DFT results

## molybdenum(VI) oxide-II, [100]–[010] shear strain: +1.5%
r2SCAN+rVV10 results
remark: doubtful
mh* (harmonic average over directions): 1.704 mₑ

## AuPd2AgSn2 (space group P3m1)
AM05 results
heat of formation: -0.3 eV per atom

## CaPdSr3 (space group I4mm, #107)
DFT (r2SCAN) results
bulk modulus B: 17 GPa

## Ge4SeTe3 (space group Pm)
GW (G₀W₀@HSE06) results
calculated band-gap energy: 0.3 eV

## La4GePTe2 (space group Imma), Imma order with 46% unlike pairs
hybrid DFT (HSE06) results
remark: doubtful: it includes the strain energy of another functional's geometry
heat of formation: -1.7 eV per atom

## HfNb2Ni4Si8Ta (space group I4mm, #107), spin polarisation off
HSEsol results
density of states within about 0.4 eV of the Fermi energy: 0.457 states/eV per atom

## AsH4K (space group C2, #5), with the lattice vectors of RbAsH4
DFT (PBEsol) results
nearest-neighbor distance averaged over all atoms: 1.849 angstrom
mean distance between the potassium site and the 6 closest atoms: 2.823 angstrom

## BiF5N2 (space group Immm, #71), +3% biaxial strain in (100), no Poisson relaxation
PET-OMat-S+D3(BJ) (machine-learned potential) results
strain energy per atom: 1.524 meV per atom
average of the two in-plane principal stresses (tension taken as positive): 0.402 GPa